DFT results

According to r²SCAN+rVV10, melt-quenched amorphous Ge$_{20}$Sb$_{13}$Te$_{67}$ (remark: a learned potential made the glass; this method failed its lab check; its conductivities tend to be low) has a Allen-Feldman thermal conductivity at 300 K of 0.156 W/(m K) and a thermal diffusivity at 300 K of 0.131 mm²/s.

According to r²SCAN with HSE06's shift, melt-quenched amorphous Si$_{69}$N$_{24}$H$_{7}$ (2.191 g/cm3) (remark: a learned potential made the glass; this method failed a lab check: refractive index) has a refractive index at 633 nm of 3.395.

According to HSE06, a Si-on-O antisite defect in melt-quenched amorphous Si$_{33.33}$O$_{66.67}$ (remark: this method missed its lab check; a learned potential made the glass; HSE06 spreads holes too much in silica) has a standard deviation over sites of the vertical level above valence band (charge +2 to +1) of 0.87 eV, a standard deviation over sites of the vertical level above valence band (charge +1 to +2) of 0.50 eV, a standard deviation over sites of the vertical level above valence band (charge +1 to 0) of 0.31 eV, a standard deviation over sites of the vertical level above valence band (charge 0 to +1) of 0.57 eV, a standard deviation over sites of the vertical level above valence band (charge -1 to 0) of 0.34 eV and a standard deviation over sites of the vertical level above valence band (charge -2 to -1) of 0.42 eV.

According to r²SCAN+rVV10, melt-quenched amorphous 42.7ZnO–16.7Al$_{2}$O$_{3}$–16.7In$_{2}$O$_{3}$–24ZrO$_{2}$ (mol%) (remark: a learned potential made the glass) has a mean Born charge (Al) of 2.79 e, a mean Born charge (In) of 3.24 e, a mean Born charge (O) of -2.15 e, a mean Born charge (Zn) of 2.12 e and a mean Born charge (Zr) of 4.83 e.